## rhombohedral In₂BaAs₂O₇ [R32]
DFT-r2SCAN results
hole effective mass m_h* in the (001) plane: 6.5 m₀
hole effective mass along [001]: 3.9 m₀